Computed values

## Ru atom inserted into amorphous As2Se3, charge +1, Fermi level at mid-gap, mean over cells' lowest sites
r2SCAN+rVV10 on r2SCAN geometries results
remark: not checked against measurements; a learned potential made the glass; the guest binds to a flaw of the glass in some cells
solution energy (against bulk Ru): 0.07 eV
solution energy (against a free Ru atom): -6.60 eV

## gaseous ZnClBr, name: bromochlorozinc
binary-encounter-Bethe (BEB) theory on G0W0 levels//ωB97X-D3(BJ) results
remark: not checked against measurements
electron-impact ionization rate coefficient (Maxwellian electrons, kT = 2 eV): 2.2e-16 m³/s
electron-impact ionization rate coefficient (Maxwellian electrons, kT = 3 eV): 2.1e-15 m³/s
electron-impact ionization rate coefficient (Maxwellian electrons, kT = 5 eV): 1.4e-14 m³/s
electron-impact ionization rate coefficient (Maxwellian electrons, kT = 10 eV): 7.4e-14 m³/s

## amorphous-phase InGaZnO4, O atom (bonded to 1 In, 1 Ga and 1 Zn; 3.29 Å from the defect) at an O vacancy holding one H (charge -1; as H on metal; the missing O was bonded to 3 In; nearest metals In at 1.7 Å, In at 1.8 Å, In at 2.2 Å, Zn at 3.1 Å and In at 3.2 Å)
HSE06 on r2SCAN geometries results
remark: such values missed their lab check; a learned potential made the glass; it may ionize in a larger cell; metals trap two of the electrons, and in HSE06 such forms are almost never as stable as charge +1
quadrupole coupling C_Q of ¹⁷O: 4.42 MHz

## a-GaZnO (Ga:Zn = 1:2), O atom (bonded to 1 Ga and 3 Zn at 1.92 to 2.13 Å), defect-free, quenched sample 5
LAK on r2SCAN geometries results
remark: such values missed their lab check; a learned potential made the glass
quadrupole coupling C_Q of ¹⁷O: 2.96 MHz

## BaTiO3 in the perovskite structure with 1 H_i and 1 Ti-site Sc per 8 f.u., lowest arrangement found, stress-free, space group P1
DFT-PBEsol results
remark: not checked against measurements
lowest zone-center optical phonon (41-atom cell, no LO-TO splitting): 90 cm-1
highest zone-center optical phonon (41-atom cell, no LO-TO splitting): 3061 cm-1

## reaction Ru(acac)2(CO)2(g) + 10/3 O3(g) → Ru(s) + 4 CO2(g) + 8 CO(g) + 7 H2(g), acac: acetylacetonate
rev-vdW-DF2 results
remark: this method missed its lab check, putting depositions too far uphill
electronic reaction energy: -13.09 eV
reaction free energy with each gas at 1 bar (200 °C): -24.59 eV
reaction free energy with each gas at 1 bar (300 °C): -26.63 eV
reaction free energy with each gas at 1 bar (400 °C): -28.66 eV

## a-InGaZnO (In:Ga:Zn = 3:2:1), Zn atom (bonded to 5 O; to 4 O without the defect; 2.33 Å from the defect) at an O vacancy holding one H (charge +1; as H on metal; the missing O was bonded to 1 In, 1 Ga and 1 Zn; nearest metals Ga at 1.8 Å, In at 2.1 Å, Zn at 2.3 Å, Ga at 3.1 Å and In at 3.7 Å)
HSE06 on r2SCAN geometries results
remark: such values missed their lab check; a learned potential made the glass
quadrupole coupling C_Q of ⁶⁷Zn: 19.4 MHz

## wurtzite GaN (P63mc), Cd on Ga's site next to a vacancy of Ga, net spin 3 μB at charge -1 and 2 μB at charge -2
HISS results
remark: the spin is unsure; the pair isn't bound at some charges
mass-weighted displacement ΔQ between the charge states (-1/-2): 1.82 amu^½ Å
largest displacement of an atom between the charge states (-1/-2): 0.11 Å

## ZnO in the flat-layer P6_3/mmc-type hexagonal structure (planarity imposed), with Li on 16.7% and Sc on 16.7% of cation sites, stress-free, one quasi-random Zn32Li8Sc8O48 cell
DFT (LDA) results
remark: the same calculation in HSE06 missed its lab check
theoretical band gap (counting any defect levels): 1.19 eV

## encounter complex of AlF3 and (CH3)3CNH2 in the gas-phase protolysis yielding Al((CH3)3CNH)F2 and HF, singlet
ωB97X-D3(BJ) results
Al-F distance (bond that the reaction breaks): 1.67 Å
Al-F Mayer bond order (bond that the reaction breaks): 1.05
H-N distance (bond that the reaction breaks): 1.02 Å
H-N Mayer bond order (bond that the reaction breaks): 0.94
Al-N distance (bond that the reaction forms): 1.99 Å
Al-N Mayer bond order (bond that the reaction forms): 0.62

## wurtzite AlN, Si substitutional on Al paired with a Mg substitutional on Al, charge +1, spin 1/2, about C1 symmetry
r2SCAN on HSE06 geometries results
net spin on all the Al atoms: -0.01 electrons
net spin on all the Mg atoms: 0.02 electrons
net spin on all the N atoms: 0.99 electrons
net spin on all the Si atoms: 0.00 electrons

## amorphous In-Ga oxide (In:Ga = 1:5), Ga atom (with a share of the trapped electrons; neighbours O at 1.93, 1.94 and 2.00 Å; nearest metal Ga at 2.41 Å; 2.58 Å from the defect) at interstitial H (charge -1; as a hydroxyl; nearest metals Ga at 2.3 Å, Ga at 2.5 Å, Ga at 2.6 Å, Ga at 2.7 Å and Ga at 2.9 Å)
r2SCAN ΔSCF results
remark: not checked against measurements; a learned potential made the glass; metals trap two of the electrons, and in HSE06 such forms are almost never as stable as charge +1; includes a lasting rearrangement of the glass; without the cell's charged background, about 0.2 eV higher per unit of positive charge
core-level Ga 2p binding-energy shift (relative to its element's mean in the defect-free film): -0.42 eV

## atomic O adsorbed on Mo(110) precovered with 5.3 I per nm², 1.12 nm² cell
optB88-vdW//rev-vdW-DF2 results
remark: the same calculation in rev-vdW-DF2 missed its lab check on clean surfaces
formation energy (against H2O(g) and H2(g)): -1.56 eV
change in adsorption energy from the clean surface (positive if weaker): 0.35 eV

## gas-phase dissociation NbCl5(NMe3) → NbCl4(NMe3) + Cl
B2GP-PLYP-D3(BJ)//ωB97X-D3(BJ) results
remark: not checked against measurements
bond dissociation energy at 0 K: 2.87 eV

## Ge(100)-(2×1), with one OH and one H on each dimer, and every OH on the same side of the row, B atom (in BCl2; bonded to 2 Cl, and to O of the surface) of reacted BCl3 (split into BCl2HO (with OH from the slab, with no bond to the surface) and Cl (on Ge)), coverage 0.78 per nm²
r2SCAN ΔSCF on r2SCAN+rVV10 geometries results
remark: not checked against measurements; other products may be lower; less sure, as electrons probably drifted into a level that the hole pulls down
core-level B 1s binding-energy shift (relative to B bonded to 3 Cl in gaseous BCl3): -2.52 eV
final-state (screening) part of the B 1s shift (relative to B bonded to 3 Cl in gaseous BCl3): -0.90 eV

## 5-atom Rh cluster on clean h-La2O3(0001), unreacted with the surface
DFT-PBEsol results
remark: the same calculation in r2SCAN+rVV10 missed its lab check
energy of the heaped or upright form less the flat-lying form: -1.02 eV

## HfZrO4 (#7), Ti substitutional on Hf paired with a N substitutional on O, polar orthorhombic phase, Hf and Zr in alternate (001) planes, charge 0, spin 1/2, on the O site with 2 Hf and 1 Zr at a mean 2.11 Å, about C1 symmetry
PBEsol on HSE06 geometries results
remark: this charge is never the stable one
net spin on all the Hf atoms: 0.00 electrons
net spin on all the N atoms: 0.74 electrons
net spin on all the O atoms: 0.27 electrons
net spin on all the Ti atoms: -0.01 electrons
net spin on all the Zr atoms: 0.00 electrons

## SiGe (space group F-43m) doped with 3.7×10²⁰ cm⁻³ V occupying 1.56% of the Ge sublattice, ordered alloy, periodic array of neutral dopants, at the undoped r2SCAN lattice, no spin-orbit coupling
LAK on r2SCAN geometries results
remark: not checked against measurements
magnetic moment per dopant: 2.37 μB
magnetic moment on V: 1.93 μB
magnetic moment on V's neighbors: -0.11 μB

## F-43m phase of BP with S-for-P substitution at 3.12% of the P positions (doping level 1.3×10²¹ cm⁻³), periodic array of neutral dopants, at the undoped r2SCAN lattice, no spin-orbit coupling
HSE06 on r2SCAN geometries results
remark: this method missed its lab check
Fermi level above the valence band edge: 2.230 eV
optical effective mass of the electrons: 0.428 m_e
unscreened plasma energy: 2.08 eV

## Cl adatom on Pd(111)
transition-state theory on RPBE with PBEsol's prefactor results
remark: the same calculation in r2SCAN+rVV10 missed its lab check on barriers; the slab's magnetism may be an artefact; only a scale, as the barrier is under 3 kT
rate per path of hopping in the easiest direction (250 °C): 1.8e+11 s⁻¹
rate per path of hopping in the easiest direction (400 °C): 3.5e+11 s⁻¹

## TiSi2 (Cmcm), B trapped at a vacancy of Si, the lowest of the inequivalent Si sites, B next to 2 Si and 6 Ti
DFT-r2SCAN results
Bader charge of B: -1.52 e
Bader volume of B: 14.6 Å³

## tetragonal SrTiO3, Ir substitutional on Ti, charge +2, spin 3/2, about C1 symmetry
r2SCAN on HSE06 geometries results
remark: some of the distortion may be the host's own
net spin on all the Ir atoms: 1.49 electrons
net spin on all the O atoms: 1.47 electrons
net spin on all the Sr atoms: 0.03 electrons
net spin on all the Ti atoms: 0.01 electrons

## orthorhombic PtSi (#62), O at a vacancy of Pt near Pt on Si's site
DFT-PBEsol results
remark: the crystal distorts easily, so it may depend on the cell; may depend on the cell's size
distance from the O defect atom to the nearest Pt site of the perfect lattice: 1.27 Å

## α-PdCl2(110) surface, top Pd atom (originally bonded to 4 Cl) carrying 1 Br (the surface has 1 Cl fewer), 1.55 nm² cell
r2SCAN+rVV10 results
Bader charge of the Pd atom: 0.64 e
outward displacement of the Pd atom: 0.04 Å
length of the Pd atom's shortest bond to the surface: 2.31 Å
number of the Pd atom's remaining bonds to the surface: 3